First-principles data

Within HSE06+SOC, n-type conduction in Ca3V2O8 (C2/m) is found to have a Seebeck coefficient α for a doping density of 1e+18/cm³ at 600 K of -742 μV K⁻¹, a Seebeck coefficient α for a doping density of 1e+19/cm³ at 600 K of -544 μV K⁻¹, a Seebeck coefficient α for a doping density of 1e+20/cm³ at 600 K of -347 μV K⁻¹ and a Seebeck coefficient α for a doping density of 1e+21/cm³ at 600 K of -160 μV K⁻¹.
Within r2SCAN+SOC, holes in Rb2LiDyBr6 (Fm-3m) is found to have a Seebeck coefficient α for a doping density of 1e+18/cm³ at 600 K of 737 μV K⁻¹, a Seebeck coefficient α for a doping density of 1e+19/cm³ at 600 K of 538 μV K⁻¹, a Seebeck coefficient α for a doping density of 1e+20/cm³ at 600 K of 342 μV K⁻¹ and a Seebeck coefficient α for a doping density of 1e+21/cm³ at 600 K of 153 μV K⁻¹.